Computed values

compound  space group  system  functional  remark  result
amorphous In-Ga-Zn oxide (In:Ga:Zn = 3:1:1)  -  In atom (neighbours O at 2.05, 2.12, 2.18 and 2.19 Å; H at 1.72 Å; nearest metal In at 3.02 Å; 1.72 Å from the defect) at an O vacancy holding one H (charge 0; as H on metal; the missing O was bonded to 3 In and 1 Ga; nearest metals Ga at 1.6 Å, In at 2.3 Å, In at 2.5 Å, In at 3.6 Å and Ga at 3.8 Å)  r2SCAN  a learned potential made the glass; it may ionize in a larger cell; this form is never the stable one in HSE06  s-orbital spin population in the atom's PAW sphere -0.004 electrons; p spin population ρp inside the atom's PAW sphere 0.002 electrons; d-orbital spin population in the atom's PAW sphere 0.008 electrons
the reaction Ti(CH3CH(CH3)O)3(CH3C(CH3)O)* → Ti(CH3CH(CH3)O)3* + CH3C(CH3)O* on Al-terminated γ-TiAl(110)  -  -  rev-vdW-DF2  this method puts whole depositions too far uphill  surface reaction energy ΔE, each adsorbate in its own cell 0.07 eV
an isolated pair of neutral Cu and Zr atoms  -  lowest electronic state found, relative to the separate atoms  scalar-relativistic LDA  not checked against measurements  interaction energy at a separation of 0.25 Å 11693.5 eV; interaction energy at a separation of 0.3 Å 7513.5 eV; interaction energy at a separation of 0.35 Å 5027.7 eV; interaction energy at a separation of 0.4 Å 3503.0 eV; interaction energy at a separation of 0.45 Å 2492.3 eV; interaction energy at a separation of 0.5 Å 1819.5 eV
amorphous In-Zn oxide (In:Zn = 5:1)  -  O atom (bonded to 3 In; 2.46 Å from the defect) at an O vacancy (charge 0; the missing O was bonded to 4 In; nearest metals In at 2.0 Å, In at 2.1 Å, In at 2.3 Å, In at 2.4 Å and In at 3.5 Å)  HSE06 on r2SCAN geometries  such values missed their lab check; a learned potential made the glass; it may ionize in a larger cell  ¹⁷O quadrupole coupling constant (C_Q) 5.36 MHz
a-InGaZnO4 (cooling rate 270 K/ps)  -  Zn atom (bonded to 4 O; 3.74 Å from the defect) at an O vacancy (charge 0; the missing O was bonded to 2 In and 1 Ga; nearest metals In at 1.0 Å, In at 2.2 Å, Ga at 2.9 Å, Ga at 3.4 Å and Zn at 3.7 Å)  r2SCAN  not checked against measurements; a learned potential made the glass; the structure isn't a minimum in HSE06; with the core hole its sign may differ  initial-state zinc 1s core-electron binding energy minus its mean value in the film without defects -0.06 eV; initial-state Zn 1s core-level binding energy shift relative to the same atom in the defect-free structure 0.22 eV
zinc- and titanium-codoped wurtzite AlN, with 16.7% and 16.7% of cation sites occupied, respectively  -  stress-free, one quasi-random Al32Zn8Ti8N48 cell  HSE06 on r2SCAN+rVV10 geometries  this method missed its lab check  calculated bandgap (counting any defect levels) 2.5 eV
the reaction SiH3OC(CH3)(CHC(CH3)(O))* → SiH2OC(CH3)(CHC(CH3)(O))* + H* on Si-terminated IrSi(011) (axes b < a < c)  -  -  harmonic transition-state theory on optB88-vdW//rev-vdW-DF2  the same calculation in rev-vdW-DF2 missed its lab check on barriers; the saddle has no imaginary mode on a rigid slab; it probably has a faster way to split; the saddle is mainly another motion than the bond's breaking  log10 of the backward rate constant in site⁻¹ s⁻¹ at 300 °C and unit coverages -4.4; log10 of the reaction probability per incident gas molecule at 300 °C 0.0
silicon  Fd-3m, #227  ordered alloy with Ge substituting for 1 of 32 Si atoms, neutral Si31Ge cell of symmetry I-43m, in shear on (111) along [11-2], other stresses relaxed  r2SCAN  -  change in volume when sheared to 21% strain -1.5 %; change in volume when sheared to 24.5% strain -2.2 %; change in volume when sheared to 28% strain -2.9 %; change in volume when sheared to 31.5% strain -3.7 %; change in volume when sheared to 33.2% strain -4.1 %; change in volume when sheared to 34.1% strain -4.3 %
the gas-phase dissociation GeCl3(acac)⁻ → GeCl2(acac) + Cl⁻  -  acac: acetylacetonato  ωB97M-V//ωB97X-D3(BJ)  not checked against measurements  dissociation energy (T = 0 K) 1.27 eV
indium zinc oxide (amorphous, 1 In per 2 Zn)  -  Zn atom (bonded to 4 O at 1.92 to 2.05 Å), defect-free, quenched sample 2  LAK on r2SCAN geometries  such values missed their lab check; a learned potential made the glass  ⁶⁷Zn quadrupolar coupling constant C_Q 29.4 MHz
conversion of adsorbed TaF5 and adsorbed AlI2 into adsorbed TaF4 and adsorbed AlFI2 on Al-terminated Al3Ta(110)  -  -  harmonic transition-state theory on r2SCAN+rVV10//rev-vdW-DF2  the same calculation in rev-vdW-DF2 missed its lab check on barriers  log10 of the forward rate constant in s⁻¹ at 200 °C, per site at unit coverages 11.7; log10 of the forward rate constant in s⁻¹ at 300 °C, per site at unit coverages 11.9; log10 of the forward rate constant in s⁻¹ at 400 °C, per site at unit coverages 12.1; log10 of the backward rate constant in site⁻¹ s⁻¹ at 300 °C and unit coverages 4.7
transition state of the gas-phase reaction MoOF4 + Si(OH)2(OSiH3)2 → MoO(OSi(OH)(OSiH3)2)F3 + HF  -  singlet path; second reactant: a molecular model of a geminal silanol; surface modeled: silica  ωB97X-V  -  bond-breaking Mo···F distance 2.17 Å; breaking-bond Mo-F MBO 0.45; bond-breaking H···O distance 1.17 Å; breaking-bond H-O MBO 0.48; incipient Mo–O bond distance 2.04 Å; Mayer bond order between the bond-forming Mo and O atoms 0.64